DFT results

Compound, Space group, System, Theory, Remark, Result
half-Heusler BiNiY, -, -, DFT (r2SCAN), -, shear modulus (Hill average) 54.14 GPa; Young's modulus (Hill average) 134.5 GPa; elastic constant C11 179.6 GPa; elastic constant C12 40.86 GPa; elastic constant C44 45.84 GPa
ZnCd3S4, Cm, +3% uniaxial strain along [001], DFT (PBEsol), -, "energy relative to the unstrained cell 3.628 meV/atom; uniaxial stress, positive in tension 1.792 GPa"
ordered Ge0.5Si0.5O2, Cc, (100) in-plane biaxial strain of +2%, DFT (r2SCAN), -, volume 15.2 Å³ per atom
AlGaZr4C2, P-6m2, -, SevenNet-0 (machine-learned potential), -, volume 17.5 Å³ per atom
PbCl2 (lead(II) chloride), -, 2D form, PBE0@PBE, -, electron affinity 3.56 eV
rock-salt neodymium monoxide, -, -, rSCAN, -, volume 15.7 Å³ per atom
TiO (titanium monoxide), P4_2/mmc, external pressure of 10 GPa, DFT (PBE), -, mean Fermi velocity 2.148 10⁵ m/s
SrLa2TiO6, R32, -, DFT (PBEsol), -, formation energy -3.03 eV per atom
ordered Si0.75Sn0.25, Cm, in the unit cell of Ga3Sn, MACE-MPA-0 (machine-learned potential), without LO-TO splitting, highest zone-center phonon frequency 287 cm⁻¹
NiSe (nickel selenide), P4_2/mmc, -, DFT (r2SCAN), "doubtful: the average over energy may be far from the value at the Fermi level itself, and can even change the other way", density of states within about 0.2 eV of the Fermi level 0.526 states/eV per atom
Pt4MoW6Nb, Pm, -, LAK, -, calculated band gap 0.00 eV
In5Y2N7, R-3m, -, PET-MAD-S 1.6 (machine-learned potential), -, volume 13.1 Å³ per atom
CrNb2Hf2N5, R3m, -, SevenNet-0 (machine-learned potential), without LO-TO splitting, highest zone-center phonon frequency 597 cm⁻¹
NbTaRb2S6, Fm-3m, -, DFT (PBE), -, formation energy -0.97 eV per atom
PtFe2Co, P4/mmm, -, AM05, not the ground state; doubtful: it includes the strain energy of another functional's geometry, formation energy -0.05 eV per atom
ZnCd2S3, Imm2, external pressure of 1.5 GPa, DFT (PBE), doubtful, static dielectric constant 9.7
orthorhombic MgSiN2, Pna21, -, MACE-MPA-0 (machine-learned potential), -, volume 10.9 Å³ per atom
Sc2YN3, P2/m, -, DFT (r2SCAN), -, calculated band gap 0.39 eV
Pb4Zn4CoY2, Pmm2, (010) in-plane biaxial strain of +1%, DFT-LDA, -, calculated band gap 0.00 eV
CuMg2, P6_222, +2% uniaxial deformation along [1-100], DFT (PBE), -, density of states within about 0.4 eV of the Fermi level 0.319 states/eV per atom
tetragonal bismuth oxide iodide, -, -, PBE+D3(BJ), without LO-TO splitting, highest zone-center phonon frequency 428 cm⁻¹
Ga2InB2P5, I-4m2, -, DFT (PBEsol), -, lattice constant a 3.578 Å; lattice constant c 26.85 Å; density 4.163 g/cm³; mean distance to the nearest neighbour 2.179 Å; shortest distance from P to its first shell of neighbours 2.068 Å; longest distance from P to its first shell of neighbours 2.311 Å
SnPSe3, P21/c, -, DFT (PBE), -, formation energy -0.25 eV per atom
Re2VAl, F-43m, "+3% uniaxial deformation along [001], cell otherwise fixed", DFT (PBEsol), -, "density of states at the Fermi level 0.951 states/eV per atom; mean Fermi velocity 3.663 10⁵ m/s; energy relative to the unstrained cell 11.20 meV/atom; uniaxial stress, positive in tension 8.804 GPa"